Computed values

[rev-vdW-DF2//r2SCAN+rVV10] amorphous SiO2 with 4.1 OH per nm², reaction O-[C3H9Si]* + TiBr4 → O-TiBr3* + [C3H9Si]Br at a full inhibitor layer of (dimethylamino)trimethylsilane (bound by SiMe3(NMe2) + H* → SiC3H9* + C2H7N; 2.8 per nm²), 1.45 nm² cell (remark: not checked against measurements; one patch of a glass that a learned potential made; the slab has a lower form): transition-state energy relative to the separated reactants = 1.64 eV, surface reaction barrier starting from the adsorbed state = 2.05 eV, energy change of reaction from isolated reactants to adsorbed products = 0.32 eV, reaction energy from the separated reactants to the separated products = 0.00 eV
[transition-state theory on ωB97M-V//r2SCAN+rVV10] a-Al2O3 (7.2 OH/nm²), reaction O-H* + InCp → O-In* + CpH (InCp = (cyclopentadienyl)indium) at a full inhibitor layer of aniline (bound by aniline + OH* → C6H6N* + H2O; 4.5 per nm²), 1.11 nm² surface unit cell, gas-phase pressure of 10 Pa (remark: not checked against measurements; one patch of a glass that a learned potential made; the slab has a lower form; with estimated vibrations): common logarithm of the net per-site reaction rate in s⁻¹ at 150 °C, competition from other reactions ignored = -17.3, common logarithm of the net per-site reaction rate in s⁻¹ at 250 °C, competition from other reactions ignored = -13.9, common logarithm of the net per-site reaction rate in s⁻¹ at 350 °C, competition from other reactions ignored = -11.6